HSE06 predicts that an O monovacancy in La4Zr3O12 (lanthanum zirconium oxide) (P1) (on the 1a site, fractional coordinates 0.66, 0.49, 0.18) has a transition level ε(2+/+) measured from the VBM of 4.13 eV, a transition level ε(2+/+) measured down from the CBM of 1.34 eV, a transition level ε(+/0) measured from the VBM of 4.42 eV, a transition level ε(+/0) measured down from the CBM of 1.05 eV, a transition level ε(0/−) measured from the VBM of 4.73 eV and a transition level ε(0/−) measured down from the CBM of 0.74 eV. r²SCAN gives Ba3(BO3)As (P63/mmc) an E_form of -2.5 eV atom⁻¹. r²SCAN predicts that a neutral Si monovacancy in HfSiSe (P4/nmm) (Si-rich chemical potentials) has a defect formation enthalpy ΔHf of 2.2 eV. r2SCAN+rVV10 with HSE06 band edges predicts that Ge on the Mg site in Cu2MgGeTe4 (I-42m) (remark: further charges may be stable) has a luminescence band width at 300 K for capture of an electron by the defect with charge +1 of 0.22 eV. r2SCAN+rVV10 gives the (11-1) face of Ag2Ga2Te3Se (C2) (terminated by Se over AgGa, from the bulk band edges) an E_vac − E_VBM of 5.3 eV. r²SCAN gives the (110) surface of Au (Fm-3m) (ending in half a plane of Au over Au) an Au surface-atom displacement along the outward normal, referenced to the slab center of -0.29 Å. r²SCAN predicts that a defect pair of a Ga-for-Al substitution and a Mg-for-Al substitution in theta-Al2O3 has a complex binding energy (Ga_Al^{×} + Mg_Al^{×} -> (Ga_Al-Mg_Al)^{×}, energy cost of separating the pair) of -0.01 eV and a complex binding energy (Ga_Al^{×} + Mg_Al′ -> (Ga_Al-Mg_Al)′, energy cost of separating the pair) of -0.01 eV. HSE06 gives a random alloy of CuAl0.233Sc0.767O2 (P63/mmc) a theoretical electronic band gap Eg with SOC included of 3.58 eV, a theoretical smallest valence-to-conduction band separation at the same k-point of 3.82 eV and a theoretical bowing parameter b of the energy gap of 0.75 eV. r²SCAN predicts that a neutral Ca monovacancy in CaCu2Si2 (calcium copper silicide) (I4/mmm) (Ca-rich chemical potentials) has a defect formation enthalpy ΔHf of 3.9 eV. HSE06 gives a Sc monovacancy in double perovskite Ba2ScSbO6 (remark: further charges may be stable) a transition level ε(3+/2+) measured from the VBM of 0.35 eV, a transition level ε(3+/2+) measured down from the CBM of 4.99 eV, a transition level ε(2+/+) measured from the VBM of 1.03 eV, a transition level ε(2+/+) measured down from the CBM of 4.31 eV, a transition level ε(+/0) measured from the VBM of 1.08 eV and a transition level ε(+/0) measured down from the CBM of 4.26 eV. r²SCAN predicts that the (111) face of YCuAgIn intermetallic (F-43m) (terminated by a half-occupied layer of Cu over Y) has an electron work function of 3.3 eV. r²SCAN predicts that B and Cr on each other's sites in UCrB4 (uranium chromium boride) (Pbam) (charge: 0) has an antisite pair formation energy (nearby sites) of 4.41 eV. DD-RSH-CAM gives a Zn monovacancy in Sr3ZnPdO6 (strontium zinc palladium oxide) (R-3c) a transition level ε(2+/+) measured from the VBM of 1.15 eV, a transition level ε(2+/+) measured down from the CBM of 4.18 eV, a transition level ε(−/2−) measured from the VBM of 2.06 eV and a transition level ε(−/2−) measured down from the CBM of 3.26 eV. r²SCAN gives the (001) face of Bi2S6O21 (P-1) (terminated by O over O and S) an E_surf of 0.1 J m⁻². HSE06 gives Al on Zn's site in ZnBe2S3 (Fdd2) a transition level ε(+/−) measured from the VBM of 3.71 eV and a transition level ε(+/−) measured down from the CBM of 0.39 eV. r²SCAN predicts that the (001) face of ZrPdSi (zirconium palladium silicide) (Pnma) (terminated by Pd over Si) has an E_surf of 2.1 J m⁻². PBE0 gives a defect pair of a N-for-O substitution and a N-for-O substitution in InGaZnO4 (indium gallium zinc oxide) (P2/m) (ordered alloy) (remark: N_O–N_O(+3) may not be converged; the host may rearrange around N_O(+3); N_O(+3) may not be converged) a complex binding energy (N_O^{×} + N_O^{•••} -> (N_O-N_O)^{•••}, energy cost of separating the pair) of 3.36 eV. r2SCAN+rVV10 predicts that Ca2NiZn (R3m) has a V/N of 26 Å³ per atom. r²SCAN predicts that the (100) face of YMg2Pt intermetallic (Cmcm) (terminated by YMg2Pt over YMg2Pt) has an E_surf of 1.2 J m⁻². HSE06 gives the (112) face of CaPdF4 (calcium palladium fluoride) (I4/mcm) (terminated by F over 2 F, from the bulk band edges) an electron affinity (EA) of 5.0 eV. DD-RSH-CAM gives a N-for-O substitution in Ba2(BO3)Br (P-3m1) a transition level ε(+/0) measured from the VBM of 2.55 eV, a transition level ε(+/0) measured down from the CBM of 4.32 eV, a transition level ε(0/−) measured from the VBM of 4.43 eV and a transition level ε(0/−) measured down from the CBM of 2.45 eV. HSE06 gives the (11-20) face of α-BeO (terminated by BeO over BeO, from the bulk band edges) an electron affinity (EA) of -1.2 eV. Experimentally, BeO (P63mc) has an electron affinity of 1.5 eV. r2SCAN+U predicts that the (001) surface of CsCoCl3·2H2O (Pcca) (ending in 2 H over 2 Cl) has a H surface-atom displacement along the outward normal, referenced to the slab center of 0.02 Å. HSE06 gives interstitial H in CuInSeS (Cc) a transition level ε(+/0) measured from the VBM of 1.00 eV and a transition level ε(+/0) measured down from the CBM of 0.00 eV. HSE06 gives a random alloy of Sr3Si0.625Ge0.375O (Pnma) a theoretical band gap of 0.7 eV. r2SCAN with HSE06 band edges predicts that a Gd-for-Sr substitution in SrMg2N2 (strontium magnesium nitride) (P-3m1) (remark: further charges may be stable) has a number of unpaired non-4f electrons (q = +1) of 0.00 and a number of unpaired non-4f electrons (q = 0) of 1. r²SCAN gives the (211) face of spinel Sn3N4 (Fd-3m) (terminated by a half-occupied layer of Sn2N4 over N) a Sn surface-atom displacement along the outward normal, referenced to the slab center of 0.05 Å. r²SCAN gives the (110) face of La3BiO7 (lanthanum bismuth oxide) (Cmcm) (terminated by a half-occupied layer of La2Bi2 over 3 O, from the bulk band edges) an electron affinity (EA) of 2.7 eV. r²SCAN gives the (001) face of CaBe2Ge2-type YIr2Si2 (terminated by Si over 2 Ir) an electron work function of 5.1 eV. r²SCAN gives the (001) face of SrZrO3 (strontium zirconium oxide) (Cmcm) (terminated by O over Zr2O2, from the bulk band edges) an E_vac − E_VBM of 5.8 eV. HSE06 predicts that a N-for-O substitution in Sr6Sc2Al4O15 (strontium scandium aluminum oxide) (C2) (crystallographic site 4c, frac. coords. [0.24, 0.3, 0.23]) has a transition level ε(+/0) measured from the VBM of 1.30 eV, a transition level ε(+/0) measured down from the CBM of 4.48 eV, a transition level ε(0/−) measured from the VBM of 2.37 eV and a transition level ε(0/−) measured down from the CBM of 3.40 eV. HSE06 predicts that F_i diffusion in β-Ga2O3 (-1 charge state) has an Em along [0 1 0] of 0.54 eV.